MgO in Fm-3m, No. 225, Ni replacing Mg (NiMg), charge -1, spin 1/2, about D2h symmetry, nucleus: Ni with 6 O at 2.15 to 2.26 Å, part of the defect and with the most spin
functional: HSE06 hybrid DFT
remark: not checked against measurements
eQV_zz/h for ⁶¹Ni: 98.8 MHz
asymmetry parameter η: 0.27

alpha-Al2O3 in R-3c, No. 167, Ni replacing Al (NiAl), charge 0, spin 1/2, about C1 symmetry, nucleus: Ni with 6 O at 1.87 to 2.01 Å, part of the defect and with the most spin
functional: r2SCAN on HSE06 geometries
remark: not checked against measurements
eQV_zz/h for ⁶¹Ni: 51.7 MHz

hexagonal La2O3, Ni replacing La (NiLa), charge 0, spin 3/2, about C3v symmetry, nucleus: Ni with 4 O at 1.86 to 1.94 Å, part of the defect and with the most spin
functional: r2SCAN on HSE06 geometries
remark: not checked against measurements
eQV_zz/h for ⁶¹Ni: -31.7 MHz